cubic AlNi3 in Pm-3m, nitrogen trapped by the nickel vacancy
functional: PBEsol on rescaled r²SCAN geometries
remark: not checked against measurements; run without spin, though r2SCAN would give the crystal moments
log10 of the vacancies per host atom needed to trap half of the N (100 °C): -6.3
log10 of the vacancies per host atom needed to trap half of the N (400 °C): -3.9
log10 of the vacancies per host atom needed to trap half of the N (800 °C): -2.8